DFT results

amorphous SiO₂/HfPt interface
functional: r2SCAN meta-GGA
remark: a learned potential made the glass
work of adhesion Wad for rigid separation: 1.891 J/m2